We ran r²SCAN on pyrochlore Tb2Sn2O7 and found that its G is 103 GPa and its Young's modulus E is 262 GPa. We ran r²SCAN on the (31-1) face of Zr2CuSi2 (zirconium copper silicide) [C2/m] and found that its electron work function is 4.1 eV. When Ag3SnTe3 [P21/c] is calculated with r²SCAN, the optical dielectric constant calculated with r2SCAN is 12.96. Measurements on Re (P63/mmc) find a density of 21.02 g/cm³ (hcp, 293 K) and a cohesive energy of 775 kJ/mol (atomization enthalpy at 0 K). When hcp Re is calculated with r²SCAN, the crystal density is 21.06 g/cm3, the E_coh is 7.39 eV/atom and the DOS(E_F) is 0.708 per eV per atom. When Rb2SrBr4 (rubidium strontium bromide) [Cmce] is calculated with r²SCAN, the magnetic moment is 0.0 μB per atom. We ran r2SCANh on ordered ZnGe0.0625Si0.9375AsP [C2] and found that its magnetic moment is 0.0 μB per atom. When LaPt6B2 (lanthanum platinum boride) [P6/mmm] is calculated with r²SCAN, the elongation of the Wulff shape is 1.1, the flatness of the crystal's equilibrium form is 1, the surface area fraction of the dominant form on the equilibrium crystal shape is 40 %, the weighted surface energy of the Wulff shape is 1.647 J m⁻², the E_f of a 5 nm nanoparticle is -0.542 eV/atom and the equilibrium morphology sphericity is 0.95. When the (001) face of Sr2GaTaO6 (strontium gallium tantalum oxide) [I4/m] is calculated with r2SCAN+rVV10, the E_surf is 1.5 J m⁻². We ran r²SCAN on LaYO2 (lanthanum yttrium oxide) [R-3m] (remark: with most of the surface rearranged) and found that its elongation of the Wulff shape is 1.25, its flatness of the crystal's equilibrium form is 1, its surface area fraction of the dominant form on the equilibrium crystal shape is 42 %, its weighted surface energy of the Wulff shape is 0.798 J m⁻², its E_f of a 5 nm nanoparticle is -2.933 eV/atom and its equilibrium morphology sphericity is 0.94. We ran HSEsol on Ag16Ga8Al8OSe31 [P1] and found that its mean atomic volume is 24 A^3/atom. We ran r²SCAN on HoZr3Ir2 intermetallic [Pmc2_1] and found that its crystal density is 10.74 g/cm3, its energy relative to competing phases is 14 meV/atom and its DOS(E_F) is 0.82 per eV per atom. When Sc4TaN5 (scandium tantalum nitride) [I4/m] is calculated with r²SCAN, the G is 186 GPa and the Young's modulus E is 444 GPa.